| crystal | system | theory | remark | ¹¹⁵In C_Q [MHz] | quadrupolar asymmetry |
|---|---|---|---|---|---|
| amorphous InGaZnO4 | In atom (with a share of the trapped electrons; neighbours O at 2.11, 2.15 and 2.18 Å; nearest metal In at 2.84 Å; 1.31 Å from the defect) at an O vacancy (charge 0; the missing O was bonded to 3 In and 1 Zn; nearest metals In at 1.3 Å, In at 2.1 Å, Zn at 2.2 Å, In at 2.9 Å and Ga at 3.0 Å) | r²SCAN | such values missed their lab check, which had only other elements; a learned potential made the glass; the sign means little, as η is near 1 | 162 | 0.94 |